Ti3WC4 (space group I4/mmm) by DFT (r2SCAN) → Re εr at 633 nm wavelength 6.4, dielectric loss factor ε″ at 633 nm wavelength 9.8
Mg2CuSi2 (space group C2/m) by DFT (r2SCAN) → ε″ (interband, 3 eV) 28, ε″ (interband, 5 eV) 6.8
La4Hf3O12 (space group P-1) by DFT (r2SCAN) → elastic modulus c11 259 GPa, elastic modulus c12 124 GPa, elastic modulus c13 115 GPa, elastic modulus c22 224 GPa, elastic modulus c23 114 GPa, elastic modulus c33 229 GPa
YNi4Ga6 (space group P-6m2) by DFT (r2SCAN) → reflectance at a wavelength of 450 nm 48 %, reflectance at a wavelength of 550 nm 57 %, reflectance at a wavelength of 633 nm 62 %, reflectance at a wavelength of 650 nm 62 %
RbCaMnCl5 (space group C2/c) by r2SCAN+U+rVV10 → minimum manganese–chlorine bond distance d_min 2.37 angstrom, minimum calcium–chlorine bond distance d_min 2.62 angstrom, minimum rubidium–chlorine bond distance d_min 3.17 angstrom
Cs3Tl3VI8 (space group R-3m) by r2SCAN+U+rVV10 → occupied V 3d band centre relative to the VBM -0.62 eV, I 5p orbital occupancy per atom 5.5, occupied I 5p band centre relative to the VBM -1.67 eV
Hf4C2TeS (space group P-6m2) by DFT (r2SCAN) → ε″ (interband, 3 eV) 9.1, ε″ (interband, 5 eV) 9.0
C13H13FO4S (space group P-1) by hybrid DFT (HSE06) → calculated direct band gap 4.52 eV, bandgap calculated with spin–orbit coupling (SOC) 4.45 eV
Y2CuAs2 (space group P63/mmc) by DFT (r2SCAN) → Drude plasma energy ħΩ_p 3.25 eV, vF,rms 5.24 ×10⁵ m/s, resistivity–mean free path product (ρλ) 24.9 ×10⁻¹⁶ Ω m², min. plasma freq. 2.49 eV, highest plasma frequency ωp in any direction 3.57 eV, ρλ along the most favorable axis 20.6 ×10⁻¹⁶ Ω m²
Ba7SrCu7CoO24 (space group R3m) by DFT (r2SCAN) → D(EF) 0.62 per eV per atom
Sr2Fe3Sb(PO4)6 (space group R3) by r2SCAN+U → elastic modulus c15 -1.1 GPa
Hf4Cu2S (space group C2/m) by DFT (r2SCAN) → volume-normalized absorption cross section of a small nanosphere in water (400–700 nm) 18 μm²/μm³, volume-normalized absorption cross section of a small nanosphere in water (700–1350 nm) 5.9 μm²/μm³
SmDyEr2N4 (space group P2/m) by DFT (r2SCAN) → me* at 4° from [10−1] 0.18 mₑ, effective electron mass m*e (⊥ to that direction) 0.19 mₑ
cubic Na3PSe4 (space group I-43m) by hybrid DFT (HSE06) → calculated direct band gap 2.09 eV, bandgap calculated with spin–orbit coupling (SOC) 2.03 eV
LiSr3As2H (space group Pnma) by DFT (r2SCAN) → shear modulus G 32.2 GPa, Young's modulus (Y) 76.9 GPa, Poisson's ratio σ 0.19, density 4.11 g/cc, K 41.3 GPa, AU 0.09
YbIn2P2 (space group R-3m) by DFT (r2SCAN) → reflectance at a wavelength of 450 nm 41 %, reflectance at a wavelength of 550 nm 34 %, reflectance at a wavelength of 633 nm 31 %, reflectance at a wavelength of 650 nm 31 %
C29H20CoN2O3P (space group C2) by r2SCAN+rVV10 shifted to the HSE06 gap → refractive index nb at 589 nm 1.80, refractive index (589 nm, 5° from c) 1.86, n(589 nm) nearly ⊥ bc 1.88
TlGe3Br7 (space group C2/m) by r2SCAN+rVV10 → avg. Bader charge (Tl) 0.74 e, avg. Bader charge (Ge) 1.01 e, avg. Bader charge (Br) -0.54 e
YAg3Te3 (space group R-3) by r2SCAN+rVV10 → elastic modulus c11 65.6 GPa, elastic modulus c12 31.8 GPa, elastic modulus c13 28.7 GPa, elastic modulus c33 77.3 GPa, elastic modulus c44 17.3 GPa, elastic modulus c14 2.3 GPa
CaRh2PdC (space group P4/mmm) by DFT (r2SCAN) → compression modulus 172 GPa
Ba3ZnW2O9 (space group C2) by r2SCAN+U → magnetic moment 0.0 Bohr magnetons per atom
NaCuTe2Se4 (space group I-42m) by r2SCAN+rVV10 → bandgap calculated with spin–orbit coupling (SOC) 0.00 eV
V2MoCr8 (space group C2/m) by DFT (r2SCAN) → zz component of the V electric-field-gradient tensor in its principal axis system -0.09 ×10²¹ V/m², V quadrupolar asymmetry parameter ηQ 0.19, V quadrupolar coupling constant CQ (absolute value) 0.118 MHz, highest ν_NQR(V) 0.025 MHz, zz component of the Mo electric-field-gradient tensor in its principal axis system 0.57 ×10²¹ V/m², Mo quadrupolar asymmetry parameter ηQ 0.40
MnNi2RhN (space group P4/mmm) by DFT (r2SCAN) → Mn 3d orbital occupancy per atom 5.4, centre of gravity of the occupied Mn 3d states with respect to the Fermi energy -2.89 eV, Ni 3d orbital occupancy per atom 8.7, centre of gravity of the occupied Ni 3d states with respect to the Fermi energy -2.01 eV, Rh 4d orbital occupancy per atom 8.5, centre of gravity of the occupied Rh 4d states with respect to the Fermi energy -2.15 eV
Sr2SbH (space group P4/nmm) by r2SCAN with spin–orbit coupling → VB spin splitting 0.00 meV, α (VB spin splitting) 0.00 eV Å, energy separation of the spin-split conduction bands 0.00 meV, spin-splitting parameter α of the conduction band 0.00 eV Å
Ti5Sn3Se (space group P63/mcm) by DFT (r2SCAN) → Ti 3d orbital occupancy per atom 3.0, centre of gravity of the occupied Ti 3d states with respect to the Fermi energy -1.66 eV, Sn 5s orbital occupancy per atom 1.4, centre of gravity of the occupied Sn 5s states with respect to the Fermi energy -8.06 eV, Sn 5p orbital occupancy per atom 3.1, centre of gravity of the occupied Sn 5p states with respect to the Fermi energy -2.97 eV
NbRhSn half-Heusler by hybrid DFT (HSE06) → calculated VBM–CBM gap 1.3 eV
Sr3MnSi2O8 (space group P-3m1) by r2SCAN+U → zz component of the Mn electric-field-gradient tensor in its principal axis system -1.87 ×10²¹ V/m², Mn quadrupolar asymmetry parameter ηQ 0.00, Mn quadrupolar coupling constant CQ (absolute value) 14.9 MHz, highest ν_NQR(Mn) 4.48 MHz, zz component of the Si electric-field-gradient tensor in its principal axis system -2.84 ×10²¹ V/m², Si quadrupolar asymmetry parameter ηQ 0.00
Hf2SnC MAX phase (space group P63/mmc) by DFT (r2SCAN) → worst-axis ρ0λ 22.5 ×10⁻¹⁶ Ω m²
Ta2Rh2Au (space group P4/mbm) by DFT (r2SCAN) → average Bader volume per Ta atom 13.4 Å3, average Bader volume per Rh atom 17.4 Å3, average Bader volume per Au atom 20.7 Å3
Rb4AuH3 (space group Pmmm) by r2SCAN+rVV10 → VB1–VB2 splitting 0.12 eV
TaNb4W3 (space group Pmna) by DFT (r2SCAN) → E_form 0.0 eV per atom